Computed values

DFT (r2SCAN) gives Hf2TiNi2Pd2As4 in Pm, monoclinic a plasma frequency of 0.88 eV, a rms Fermi velocity of 2.26 ×10⁵ m/s, a resistivity times mean free path of 147 ×10⁻¹⁶ Ω m², a lowest plasma frequency of 0.56 eV, a highest plasma frequency of 1.18 eV and a resistivity times mean free path along best axis of 81.6 ×10⁻¹⁶ Ω m².